First-principles data

Calculations on pseudowollastonite-type strontium metasilicate ((100)-plane biaxial strain: +0.8%) with HSE06 hybrid DFT yield a longest distance from O to its first shell of neighbours of 1.671 Å and a strain normal to the (100) plane of -0.605 %.